Calculated properties

[GGA-PBEsol] Zr2In [C2/m] (remark: without LO-TO splitting): highest Γ-point phonon frequency = 200 cm-1
[PET-OMat-S (machine-learned potential)] Co3CuAl2 [P3m1] (remark: without LO-TO splitting): highest Γ-point phonon frequency = 334 cm-1
[PET-OMat-S (machine-learned potential)] LaIrAl [P-62m] (remark: without LO-TO splitting): highest Γ-point phonon frequency = 313 cm-1
[GGA-PBEsol] Pt3Cu4 [I4/mmm] (remark: without LO-TO splitting): highest Γ-point phonon frequency = 249 cm-1
[PET-MAD-S 1.6 (machine-learned potential)] Ca2Cu2Ga [C2/c] (remark: without LO-TO splitting): highest Γ-point phonon frequency = 207 cm-1
[GGA-PBEsol] Ti5MoCu2 [I4/mmm] (remark: without LO-TO splitting): highest Γ-point phonon frequency = 260 cm-1
[GGA-PBEsol] MnCuGa [P63/mmc] (remark: without LO-TO splitting): highest Γ-point phonon frequency = 271 cm-1
[SevenNet-l3i5 (machine-learned potential)] MnFeGe [Pmmn] (remark: without LO-TO splitting): highest Γ-point phonon frequency = 268 cm-1
[EAM (force field)] Ti4TaAl5 [P4/mmm] (remark: doubtful: it relaxed to a cell whose proportions differ from the given one's by over 8%; without LO-TO splitting): highest Γ-point phonon frequency = 282 cm-1
[PET-OMat-S (machine-learned potential)] VFe4AlSi2 [R-3m] (remark: without LO-TO splitting): highest Γ-point phonon frequency = 377 cm-1
[GGA-PBEsol] Ti3FeIr2 [P4/mmm] (remark: without LO-TO splitting): highest Γ-point phonon frequency = 323 cm-1
[SevenNet-l3i5 (machine-learned potential)] AuBi2Sb [R-3m] (remark: without LO-TO splitting): highest Γ-point phonon frequency = 90 cm-1
[GGA-PBEsol] RuCo2Ni [R3m] (remark: without LO-TO splitting): highest Γ-point phonon frequency = 279 cm-1
[GGA-PBEsol] Mg2HgZn2Se5 [R3m] (remark: without LO-TO splitting): highest Γ-point phonon frequency = 319 cm-1
[GGA-PBEsol] Y2Pt4InAl [P-3m1] (remark: without LO-TO splitting): highest Γ-point phonon frequency = 263 cm-1
[GGA-PBEsol] Ti5Co4Al [P4/mmm] (remark: without LO-TO splitting): highest Γ-point phonon frequency = 316 cm-1